Simulation summary

1. Ag-Cu compound Ag4Cu (Pmmm), (1 1 0) slab, 6.8 Å film: HSE06 (remark: doubtful: it includes the strain energy of another functional's geometry) surface energy σ 0.82 J/m^2
2. Ca4PdAu3Al4Ge4 (R3m): PET-MAD-S 1.6 (machine-learned potential) G_Hill 32.05 GPa, E_VRH 82.93 GPa, C11 136.3 GPa, C12 70.43 GPa, C13 34.67 GPa, C33 84.05 GPa
3. Ag-Cu-Al compound Ag3Cu3Al (R3m), In_Ag (site 3 of 3), 1 in 12: r2SCAN unit cell dimension a 2.791 Å, unit-cell edge length c 45.91 Å, average distance from the dopant site to its 12 nearest neighbors 2.784 Å, volumetric strain based on volume per atom 0.955 %
4. Lu-Ni-In compound Lu2Ni2In (P4/mbm): HISS density of states within about 0.4 eV of the Fermi energy 0.389 states/eV per atom
5. Sr-Sc-Pt-Zn compound Sr2ScPt4Zn3 (P-4m2): HSE06 density of states within about 0.4 eV of the Fermi energy 0.346 states/eV per atom
6. HfTi2SiO8 (Imm2): PBEsol softest optical mode frequency at q = 0 (negative if unstable) -158.5 cm-1
7. ZrSn3S4Se4 (C2/m), As_S (next to 3 Sn), 12.5% As: r2SCAN+D3(BJ)-ATM calculated largest spacing between adjacent energy levels near the Fermi level 0.255 eV, calculated HOMO-LUMO gap 0.000 eV
8. rhombohedral B13C2, N_B (next to 6 B), 7.69% N: r2SCAN density of states within about 0.4 eV of the Fermi energy 0.081 states/eV per atom
9. Mo-Al compound Mo4Al3 (I4/mmm), Pb_Al (next to 8 Al and 6 Mo), 1 in 15: vdW-DF3-opt1 (remark: doubtful: it includes the strain energy of another functional's geometry) substitutional energy 1.95 eV
10. IrAsSe (P213): MACE-MPA-0 (machine-learned potential) average volume per atom 18.0 Å^3/atom
11. Rb2MgCdF6 (rubidium magnesium cadmium fluoride) (P4/mmm), O_F (next to 2 Cd), 1 in 18: PBEsol substitutional energy 3.93 eV
12. Cr2GaC MAX phase (P6_3/mmc), Cu_Ga, 1 in 8: HSE06 density of states within about 0.4 eV of the Fermi energy 0.345 states/eV per atom